DFT results

When interstitial Cu in MgZn3Se4 (P-43m) (an ordered alloy) is calculated with DFT-r2SCAN, the Bader charge of the Cu atom in charge state +1 is 0.35 e.

When interstitial Cu (Cu_i) in rhombohedral lanthanum aluminate is calculated with DFT-r2SCAN, the Bader charge of the Cu atom in charge state +3 is 1.14 e, the Bader charge of the Cu atom in charge state +2 is 1.01 e, the Bader charge of the Cu atom in charge state +1 is 0.68 e and the Bader charge of the Cu atom in charge state 0 is 0.63 e.

We ran r2SCAN+rVV10 on a top Cu atom (originally bonded to 3 Br) on CuBr(110) slab (1.78 nm² cell) (remark: the whole slab distorted, so it may not be the real surface) and found that its Bader charge on Cu is 0.51 e and its bond length from the Cu atom to its nearest bonded surface atom is 2.36 Å.